Computed values

crystal & symmetry & theory & result & experiment \\
\hline
Mg2Cd & Cmcm & r²SCAN & formation energy -0.08 eV/atom & - \\
MoAlB4 & P6/mmm & r²SCAN & calculated band gap 0.00 eV & - \\
Ba2HgBi & Fm-3m & r2SCAN+rVV10 & volume 37.2 Å³/atom & - \\
ZnCl2 & R3 & r2SCAN+rVV10 & density 2.73 g/cm³; energy above competing phases 24 meV/atom; cohesive energy 2.83 eV/atom & ZnCl2 (phase not stated): density = 2.907 g/cm³ (298 K), cohesive energy = 789.14 kJ/mol, or 2.7263 eV per atom (enthalpy of atomisation at 298.15 K) \\
CsPd4SiP2 & P4/mmm & r²SCAN & formation energy -0.54 eV/atom & - \\
LiScSi & P4/nmm & isotropic Eliashberg theory in PBEsol & superconducting temperature by isotropic Eliashberg theory 0.0 K & - \\
LaAu3In3Sn & Pmm2 & r²SCAN & energy above competing phases 36 meV/atom; states at Fermi level 0.38 per eV per atom & - \\
Th2Sb2AsSe & P4mm & GGA-PBEsol & net magnetic moment 0.00 μB/atom & - \\
K2Be2O3 & P-1 & r²SCAN & static dielectric constant 7.8 & - \\
LiTaN2 & R-3m & optB86b-vdW & density 8.64 g/cm³; energy above competing phases 39 meV/atom & - \\
SnH2B2O5 & Cm & r2SCAN+rVV10 & net magnetic moment 0.00 μB/atom & - \\
Tl2BaTe2 & R-3m & r2SCAN+rVV10 & calculated least direct gap 1.99 eV & - \\
KNi2Se2 & I4/mmm & r2SCAN+rVV10, from the optical spectrum & plasma energy of the free electrons 2.56 eV & - \\
BaPtSn & P-6m2 & r²SCAN & density 8.28 g/cm³; cohesive energy 4.50 eV/atom; states at Fermi level 0.866 per eV per atom & - \\
RbNa2Nb3O9 & Pmc21 & r2SCAN+rVV10, at 0 K, by one route & spontaneous polarisation 51.6 μC/cm² & - \\
Li2Be3Si & P-3 & r²SCAN & volume 12.5 Å³/atom & - \\